Computed values

Formula	Space group	Method	Remark	ΔH_mix relative to Rb3LiAg2Bi2 (Pm) and Rb3LiAg2Sb2 (Pm) [meV per atom]
Rb3LiAg2BiSb	Pm	MACE-MPA-0 (machine-learned potential)	doubtful: it relaxed to a cell whose proportions differ from the given one's by over 8%	0.410
BiAg4Li2Rb6Sb3	No. 8	r²SCAN	doubtful: the cell and its end members may not have kept one structure	-0.244